DFT results

| formula | symmetry | method | result |
|---|---|---|---|
| Al<sub>3</sub>Cu<sub>3</sub>Ni<sub>2</sub> | P-1 | DFT-r2SCAN | number of 3d electrons per nickel atom in filled states 9.0; Ni 3d-band center vs. E<sub>F</sub> (occupied states) -2.12 eV; number of 3d electrons per copper atom in filled states 9.7; Cu 3d-band center vs. E<sub>F</sub> (occupied states) -3.70 eV; number of 3p electrons per aluminum atom in filled states 2.6; Al 3p-band center vs. E<sub>F</sub> (occupied states) -4.36 eV |
| NaCeO(AsO4) | C2/c | DFT-r2SCAN | number of 5d electrons per cerium atom in filled states 1.4; barycentre of the filled part of the Ce 5d band referenced to the valence band edge E<sub>v</sub> -2.67 eV; number of 4f electrons per cerium atom in filled states 0.9; barycentre of the filled part of the Ce 4f band referenced to the valence band edge E<sub>v</sub> -1.07 eV; number of 4s electrons per arsenic atom in filled states 0.5; barycentre of the filled part of the As 4s band referenced to the valence band edge E<sub>v</sub> -7.93 eV |
| Y8Sn3BiTe4 | R-3m | r2SCAN+rVV10 | number of 4d electrons per yttrium atom in filled states 2.0; Y 4d-band center vs. E<sub>F</sub> (occupied states) -2.72 eV; number of 5s electrons per tin atom in filled states 1.4; Sn 5s-band center vs. E<sub>F</sub> (occupied states) -7.35 eV; number of 5p electrons per tin atom in filled states 3.3; Sn 5p-band center vs. E<sub>F</sub> (occupied states) -1.70 eV |
| CrBi<sub>14</sub>O<sub>24</sub> | P1 | DFT-r2SCAN | number of 2p electrons per oxygen atom in filled states 5.0; barycentre of the filled part of the O 2p band referenced to the valence band edge E<sub>v</sub> -2.35 eV |
| CaPd5In7 | Imm2 | DFT-r2SCAN | number of 4d electrons per palladium atom in filled states 9.4; Pd 4d-band center vs. E<sub>F</sub> (occupied states) -3.05 eV; number of 5s electrons per indium atom in filled states 1.1; In 5s-band center vs. E<sub>F</sub> (occupied states) -5.72 eV; number of 5p electrons per indium atom in filled states 2.1; In 5p-band center vs. E<sub>F</sub> (occupied states) -3.28 eV |
| ZnPt<sub>2</sub>Sr | R-3m | DFT-r2SCAN | number of 5d electrons per platinum atom in filled states 9.3; Pt 5d-band center vs. E<sub>F</sub> (occupied states) -3.12 eV; number of 3d electrons per zinc atom in filled states 10; Zn 3d-band center vs. E<sub>F</sub> (occupied states) -7.38 eV |
| IrNiLiF<sub>6</sub> | P4<sub>2</sub>nm | r2SCAN+U | number of 3d electrons per nickel atom in filled states 8.1; barycentre of the filled part of the Ni 3d band referenced to the valence band edge E<sub>v</sub> -3.68 eV; number of 5d electrons per iridium atom in filled states 6.9; barycentre of the filled part of the Ir 5d band referenced to the valence band edge E<sub>v</sub> -1.81 eV; number of 2p electrons per fluorine atom in filled states 5.6; barycentre of the filled part of the F 2p band referenced to the valence band edge E<sub>v</sub> -5.41 eV |
| GaIrCoFe | F-43m | DFT-r2SCAN | number of 4s electrons per gallium atom in filled states 1.2; Ga 4s-band center vs. E<sub>F</sub> (occupied states) -8.07 eV; number of 4p electrons per gallium atom in filled states 2.6; Ga 4p-band center vs. E<sub>F</sub> (occupied states) -4.50 eV |